Calculations on orthorhombic In2GaP3 in Imm2, orthorhombic with WC (remark: doubtful: it includes the strain energy of another functional's geometry) yield a formation enthalpy of -0.3 eV/atom. With HSE06@PBE, we obtain for tetragonal PbSnO2 in P4mm, tetragonal (+2% axial strain along [001] at fixed cross-section) a calculated E_g (direct) of 2.492 eV.